Sn4S3Te (Cmmm, No. 65), at 2 GPa; DFT-HSE06; computed energy band gap 0.0 eV
Cu6LuN8 (Fm-3m, No. 225); PBEsol+SOC; computed energy band gap 0.0 eV
Mn5B2Si (I4/mcm); SCAN+rVV10; density of electronic states g(E) within roughly 0.4 eV on either side of the Fermi level 0.499 states/eV per atom; spin polarization near EF 39.04 %; maximum local spin moment 2.357 μ_B
PuI3 (P63/m, No. 176); DFT-HSE06; maximum local spin moment 5.023 μ_B
Pt4Ba2GeSb3 (P-4m2, No. 115); DFT-PBEsol; formation enthalpy -0.8 eV/atom
wurtzite MgTe, +5.4% shear strain between [1-100] and [11-20]; HSE03; CBM effective mass 0.18 m_0
RuHfGe (Pnma, No. 62); optB88-vdW; computed energy band gap 0.0 eV
MoCsSeO6 (P312, No. 149); DFT-r2SCAN; density of electronic states g(E) within roughly 0.2 eV on either side of the Fermi level 0.184 states/eV per atom
C2H6IN (Pbca, No. 61); r²SCAN+D3(BJ)-ATM; cell volume per atom 12 A^3/atom
SnI3Br (Pmn21); PET-MAD-S 1.6+D3(BJ) (machine-learned potential); cell volume per atom 44 A^3/atom
CoAlMoTi3 (Amm2, No. 38); PBEsol+DMFT; maximum dynamically screened moment of a d shell in the paramagnetic state 0.589 μ_B; largest unscreened (instantaneous) d-shell local moment 1.708 μ_B; quasiparticle mass renormalization 1.468
B2 ScSb; HSEsol; density of electronic states g(E) within roughly 0.2 eV on either side of the Fermi level 0.478 states/eV per atom
Sn4PtNiFe2Nb4 (I-4, No. 82); MACE-MPA-0 (machine-learned potential); bulk modulus B0 176 GPa
Zr2CrMnCo2 (Cmcm), -1.5% biaxial strain in the (100) plane; HSEsol; computed energy band gap 0.0 eV
PtMo2W (Amm2, No. 38); PET-MAD-S 1.6 (machine-learned potential) (remark: without LO-TO splitting); highest Γ-point phonon frequency 215 cm^-1
α-PbO2-type SnO2 (Pbcn); SCAN+rVV10; optical transition energy (median) 9.468 eV